Compound; System; Method; Remark; E_rel (rutile reference) [meV per formula unit]
(Y, W) co-doped TiO2 in the α-PbO2 structure (2 Y and 1 W on Ti sites per 16 f.u.); lowest arrangement found, stress-free; r²SCAN+rVV10; "this method missed its lab check; the rutile cell can't hold a distortion that may lower it; the α-PbO2-type cell is partly reconstructed; these methods wrongly put other TiO2 phases below rutile; the α-PbO2-type cell's phonons weren't tested"; -81.7
zinc- and antimony-doped TiO2 anatase (1 Zn and 2 Sb in place of titanium in 16 formula units); lowest arrangement found, stress-free; LDA; "the same calculation in r2SCAN+rVV10 missed its lab check; the rutile cell can't hold a distortion that may lower it; these methods wrongly put other TiO2 phases below rutile"; 25.2